Calculated properties

Calculations on a Ga atom (bonded to 4 O; 3.75 Å from the defect) at an O vacancy (charge 0; the missing O was bonded to 2 In and 1 Ga; nearest metals Ga at 1.4 Å, In at 2.1 Å, In at 2.5 Å, Ga at 2.9 Å and Ga at 3.3 Å) in amorphous In-Ga oxide (In:Ga = 1:2) with HSE06 on r2SCAN geometries (remark: such values missed their lab check; a learned potential made the glass; the sign means little, as η is near 1) yield a gallium-71 quadrupolar coupling C_Q of 15.8 MHz.

Calculations on a Ga atom (bonded to 5 O; 3.40 Å from the defect) at interstitial H (charge -1; as H on metal; nearest metals Zn at 1.7 Å, Ga at 2.0 Å, Zn at 2.0 Å, Ga at 3.1 Å and Zn at 3.2 Å) in amorphous InGaZnO_x (In/Ga/Zn molar ratio 2/1/2) with r2SCAN meta-GGA (remark: such values missed their lab check; a learned potential made the glass; usually not the lowest form at this charge) yield a gallium-71 quadrupolar coupling C_Q of -18.7 MHz and an asymmetry parameter of the nuclear quadrupole interaction of 0.74.

With HSE06 on r2SCAN geometries, we obtain for a Ga atom (bonded to 5 O; 3.38 Å from the defect) at interstitial H (charge -1; as H on metal; nearest metals Ga at 1.6 Å, Ga at 2.1 Å, In at 2.9 Å, Ga at 3.0 Å and Ga at 3.0 Å) in amorphous indium-gallium oxide (1:5 In:Ga) (remark: such values missed their lab check; a learned potential made the glass; usually not the lowest form at this charge) a gallium-71 quadrupolar coupling C_Q of -22.4 MHz.

Calculations on a Ga atom (bonded to 4 O; 2.55 Å from the defect) at interstitial H (charge -1; as a hydroxyl; nearest metals Ga at 2.5 Å, Ga at 2.5 Å, Ga at 2.7 Å, Ga at 2.9 Å and Zn at 2.9 Å) in amorphous InGaZnO_x (In/Ga/Zn molar ratio 1/4/1) with HSE06 on r2SCAN geometries (remark: such values missed their lab check; a learned potential made the glass; metals trap two of the electrons, and in HSE06 such forms are almost never as stable as charge +1; includes a lasting rearrangement of the glass) yield a gallium-71 quadrupolar coupling C_Q of 19.4 MHz.

Calculations on a Ga atom (bonded to 4 O; 2.36 Å from the defect) at interstitial H (charge -1; as a hydroxyl; nearest metals Zn at 2.3 Å, Ga at 2.4 Å, Ga at 2.5 Å, Ga at 2.7 Å and Ga at 2.8 Å) in amorphous gallium-zinc oxide (2:1 Ga:Zn) with HSE06 on r2SCAN geometries (remark: such values missed their lab check; a learned potential made the glass; metals trap two of the electrons; includes a lasting rearrangement of the glass) yield a gallium-71 quadrupolar coupling C_Q of -30.3 MHz.

With LAK on r2SCAN geometries, we obtain for a Ga atom (bonded to 4 O; 2.64 Å from the defect) at interstitial H (charge +1; as a hydroxyl; nearest metals Zn at 2.4 Å, Ga at 2.5 Å, Zn at 2.6 Å, Ga at 2.6 Å and Zn at 2.8 Å) in amorphous gallium-zinc oxide (1:5 Ga:Zn) (remark: such values missed their lab check; a learned potential made the glass; the sign means little, as η is near 1) a gallium-71 quadrupolar coupling C_Q of -4.5 MHz.

Calculations on a Ga atom (bonded to 4 O at 1.82 to 1.87 Å) (the lower in coupling of 2 such) in amorphous gallium-zinc oxide (5:1 Ga:Zn) (no defects, quench #5) with LAK on r2SCAN geometries (remark: such values missed their lab check; a learned potential made the glass) yield a gallium-71 quadrupolar coupling C_Q of 10.3 MHz.

Calculations on a Ga atom (bonded to 5 O at 1.85 to 2.06 Å) in Ga2O3 in the amorphous state (no defects, quench #6) with r2SCAN with semicore states (remark: such values missed their lab check; a learned potential made the glass) yield a gallium-71 quadrupolar coupling C_Q of -11.8 MHz.

Calculations on a Ga atom (bonded to 4 O; 2.78 Å from the defect) at interstitial H (charge +1; as a hydroxyl; nearest metals In at 2.4 Å, In at 2.6 Å, Ga at 2.8 Å, In at 2.8 Å and In at 3.0 Å) in amorphous indium-gallium oxide (3:1 In:Ga) with HSE06 on r2SCAN geometries (remark: such values missed their lab check; a learned potential made the glass; includes a lasting rearrangement of the glass) yield a gallium-71 quadrupolar coupling C_Q of 27.1 MHz.

Calculations on a Ga atom (bonded to 5 O; 3.46 Å from the defect) at an O vacancy (charge 0; the missing O was bonded to 2 Ga and 1 Zn; nearest metals Ga at 1.2 Å, Ga at 1.7 Å, Zn at 2.7 Å, Ga at 3.1 Å and Zn at 3.3 Å) in amorphous Ga-Zn oxide (Ga:Zn = 1:1) with r2SCAN meta-GGA (remark: such values missed their lab check; a learned potential made the glass) yield a gallium-71 quadrupolar coupling C_Q of 10.0 MHz and an asymmetry parameter of the nuclear quadrupole interaction of 0.41.

Calculations on a Ga atom (bonded to 4 O; 3.04 Å from the defect) at an O vacancy holding one H (charge -1; as H on metal; the missing O was bonded to 1 In and 3 Ga; nearest metals In at 1.5 Å, Ga at 1.7 Å, Ga at 2.1 Å, Ga at 2.7 Å and Ga at 3.0 Å) in amorphous indium-gallium oxide (1:1 In:Ga) with r2SCAN meta-GGA (remark: such values missed their lab check; a learned potential made the glass; metals trap two of the electrons, and in HSE06 such forms are almost never as stable as charge +1; includes a lasting rearrangement of the glass) yield a gallium-71 quadrupolar coupling C_Q of 14.5 MHz and an asymmetry parameter of the nuclear quadrupole interaction of 0.85.

Calculations on a Ga atom (neighbours O at 1.80, 1.80 and 1.80 Å; H at 1.68 Å; nearest metal Ga at 3.03 Å; 1.68 Å from the defect) at an O vacancy holding one H (charge +1; as H on metal; the missing O was bonded to 2 Ga and 1 Zn; nearest metals Ga at 1.8 Å, Ga at 1.8 Å, Zn at 2.6 Å, Zn at 3.2 Å and Ga at 3.4 Å) in amorphous In-Ga-Zn oxide (In:Ga:Zn = 1:3:6) with HSE06 on r2SCAN geometries (remark: such values missed their lab check; a learned potential made the glass) yield a gallium-71 quadrupolar coupling C_Q of 19.3 MHz and an asymmetry parameter of the nuclear quadrupole interaction of 0.24.